According to rev-vdW-DF2, Mo(CO)_ads → Mo_ads + CO_ads on molybdenum (111) (remark: this method puts whole depositions too far uphill) has a reaction energy at infinite separation of the adsorbed species of -0.26 eV.